Simulation summary

Q: What does HSE06 give for LaSc2Al2(100) (space group P4/mbm) (12.8 Å film)?
A: The DOS near EF (about ±0.2 eV) is 0.700 states/eV per atom.

Task: estimate the HSE06 result for LaPtBN (space group P4/nmm).
Answer: DOS near EF (about ±0.2 eV) 0.231 states/eV per atom

Q: What does LDA give for an isolated sheet of TaSn2PtSe8 (space group Pm) (1 layer)?
A: The DOS near EF (about ±0.2 eV) is 0.257 states/eV per atom.

Task: estimate the HSE06 result for CaPd2Sn(001) (space group Pmmn) (10.6 Å film).
Answer: DOS near EF (about ±0.2 eV) 0.298 states/eV per atom